Computed values

Within DFT-PBEsol, CrRu2 (100) in C2/m, monoclinic (13.9 Å slab) is found to have a DOS near EF (about ±0.2 eV) of 1.126 states/eV per atom. The (100) surface of Ta3Mo5 in I4/mmm (11.2 Å film) was studied in DFT-r2SCAN (remark: doubtful), where its DOS near EF (about ±0.2 eV) equals 0.693 states/eV per atom. HfZrW2C4 (010) in C2/m, monoclinic (6.3 Å slab) was studied in DFT-HSE06 (remark: doubtful), where its DOS near EF (about ±0.2 eV) equals 0.376 states/eV per atom. A two-dimensional structure of SbP in P-1, triclinic (1L) was studied in HISS+SOC, where its DOS near EF (about ±0.2 eV) equals 0.099 states/eV per atom. Within DFT-PBEsol, the (100) surface of FeCo8 in I4/mmm (11.1 Å film) is found to have a DOS near EF (about ±0.2 eV) of 1.133 states/eV per atom, a DOS spin polarization near EF of -67.47 % and a max. atomic spin moment ms of 2.570 μ_B. Within DFT-PBEsol, the (010) surface of ScPd in Cmcm (9.8 Å film) is found to have a DOS near EF (about ±0.2 eV) of 0.719 states/eV per atom. Within DFT (LDA), ZrFeNiSi2 in I-4m2 is found to have a DOS near EF (about ±0.2 eV) of 0.616 states/eV per atom. RhCu2In (100) in I-4m2, tetragonal (5.8 Å slab) was studied in DFT-HSE06, where its DOS near EF (about ±0.2 eV) equals 0.257 states/eV per atom. Ag4SnSb in P4/mmm, tetragonal was studied in DFT-r2SCAN, where its DOS near EF (about ±0.2 eV) equals 0.349 states/eV per atom. NiAu2Sn4 in C2/m was studied in GAM, where its DOS near EF (about ±0.2 eV) equals 0.380 states/eV per atom. Within DFT (LDA), HgGeSb2 in I-42d, tetragonal is found to have a DOS near EF (about ±0.2 eV) of 0.086 states/eV per atom. Within MS-B86bl, a (100)-oriented slab of Ru4Ir4Co (film thickness ~8 Å, plane indexed on the ordered lattice, Pt replacing the outermost Ir atoms) is found to have a DOS near EF (about ±0.2 eV) of 0.974 states/eV per atom, a DOS spin polarization near EF of -7.35 % and a max. atomic spin moment ms of 1.804 μ_B.